With LAK with a full core hole on r2SCAN geometries, we obtain for an O atom (neighbours Ga at 1.82 Å (which has 4 O), Zn at 1.98 Å (4 O), Zn at 2.02 Å (5 O), Zn at 2.11 Å (5 O)) in amorphous InGaZnO4 (cooled at 3 K/ps) (defect-free, quenched sample 6, 1 eV broadening, energy scale calibrated to ZnO's measured peak) (remark: not checked against measurements; a learned potential made the glass) an O K-edge σ<sub>abs</sub> at peak 1 of 3 of 0.84 Mb, an O K-edge absorption cross section at the 2nd of 3 peaks of 0.98 Mb and an O K-edge XANES peak cross-section (peak 3 of 3) of 0.57 Mb.